{"formula": "monoclinic lead zirconium titanium oxide Pb3Zr2TiO9", "sg": "Pm", "case": "+2% biaxial strain in the (001) plane", "xc": "SevenNet-0+D3(BJ) (machine-learned potential)", "remark": "doubtful", "E_strained − E_unstrained [meV atom⁻¹]": 5.916, "average in-plane normal stress (+ tensile, − compressive) [GPa]": 3.183}
{"formula": "trigonal Al3PAs2", "sg": "P3m1", "case": "+1.5% biaxial strain in the (11-20) plane", "xc": "GFN1-xTB (tight binding)", "E_strained − E_unstrained [meV atom⁻¹]": 3.844, "average in-plane normal stress (+ tensile, − compressive) [GPa]": 1.880}
{"formula": "tetragonal ordered PbZr0.5Ti0.5O3", "sg": "I4mm", "case": "+1.5% biaxial strain in the (001) plane", "xc": "PET-OMat-S (machine-learned potential)", "E_strained − E_unstrained [meV atom⁻¹]": 2.742, "average in-plane normal stress (+ tensile, − compressive) [GPa]": 2.302}
{"formula": "NbNi9Ga2", "sg": "P4/mmm", "case": "-1% biaxial strain in the (001) plane", "xc": "GGA-PBEsol", "E_strained − E_unstrained [meV atom⁻¹]": 2.039, "average in-plane normal stress (+ tensile, − compressive) [GPa]": -2.663}
{"formula": "columbite TiO2", "case": "-2.4% biaxial strain in the (010) plane", "xc": "PET-OMat-S (machine-learned potential)", "E_strained − E_unstrained [meV atom⁻¹]": 13.66, "average in-plane normal stress (+ tensile, − compressive) [GPa]": -8.602}
{"formula": "monoclinic zirconium tantalum carbide ZrTa4C5", "sg": "C2/m", "case": "-1.2% biaxial strain in the (001) plane", "xc": "PET-OMat-S (machine-learned potential)", "E_strained − E_unstrained [meV atom⁻¹]": 6.583, "average in-plane normal stress (+ tensile, − compressive) [GPa]": -7.705}
{"formula": "ZrO2", "sg": "P42/nmc", "case": "+2% uniaxial strain along [110]", "xc": "GGA-PBEsol", "E_strained − E_unstrained [meV atom⁻¹]": 5.545, "uniaxial tensile stress (negative in compression) [GPa]": 8.300}
{"formula": "rock-salt SnSe", "case": "+1.6% biaxial strain in the (001) plane", "xc": "r2SCAN meta-GGA", "E_strained − E_unstrained [meV atom⁻¹]": 5.820, "average in-plane normal stress (+ tensile, − compressive) [GPa]": 2.097}
{"formula": "rhombohedral ordered Si0.5Ge0.5", "sg": "R3m", "case": "-3% biaxial strain in the (11-20) plane", "xc": "GGA-PBEsol", "E_strained − E_unstrained [meV atom⁻¹]": 22.73, "average in-plane normal stress (+ tensile, − compressive) [GPa]": -5.582}
{"formula": "rhombohedral ordered Na0.5Li0.5TaO3", "sg": "R3", "case": "+3% uniaxial strain along [1-100], other dimensions held", "xc": "GGA-PBEsol", "E_strained − E_unstrained [meV atom⁻¹]": 6.136, "uniaxial tensile stress (negative in compression) [GPa]": 5.935}
{"formula": "Ba3HfSn2O9", "sg": "P4/mmm", "case": "+0.5% uniaxial strain along [110]", "xc": "PET-MAD-S 1.6 (machine-learned potential)", "E_strained − E_unstrained [meV atom⁻¹]": 0.298, "uniaxial tensile stress (negative in compression) [GPa]": 1.282}
{"formula": "monoclinic zirconium titanium palladium silicide ZrTi2PdSi4", "sg": "Pm", "case": "-3% uniaxial strain along [010]", "xc": "PET-MAD-S 1.6 (machine-learned potential)", "E_strained − E_unstrained [meV atom⁻¹]": 7.033, "uniaxial tensile stress (negative in compression) [GPa]": -4.769}